First-principles data

When an inhibitor layer of bis(dimethylamino)dimethylsilane (bound by SiMe2(NMe2)2 + H* → SiC4H12N* + C2H7N) on amorphous HfO2 with 6.7 OH per nm² (1.19 nm² cell) is calculated with r²SCAN+rVV10 (remark: this method missed its lab check on layers' densities and losses; one patch of a glass that a learned potential made; sensitive to the site), the reaction energy per added molecule from 0 to 0.8 per nm² is -1.39 eV. When the reaction Rh(hfac)* + O* → Rh(CF3C(O)CC(CF3)O)* + OH* on Rh(211) (hfac: hexafluoroacetylacetonate) is calculated with rev-vdW-DF2 (remark: this method missed its lab check), the barrier height from the separately adsorbed reactants is 1.99 eV.